First-principles data

CdGeN2, (010) thin film, about 14 Å thick (on the ordered crystal's own axes) | HSE06 | EA: 4.29 eV
ScBN2 (P3m1), (11-20) slab, 9.1 Å film | r2SCAN | EA: 1.29 eV